Calculated properties

compound & space group & system & functional & remark & highest phonon wavenumber at q = 0 (without LO–TO splitting) [cm⁻¹] \\
\hline
Cd₂Pb₂AsP₂Sb & C2 & - & DFT-r2SCAN & without LO-TO splitting & 280 \\
Ag4IrCu & I422 & on the lattice of Mg4IrCu & PET-OMat-S (machine-learned potential) & without LO-TO splitting & 194 \\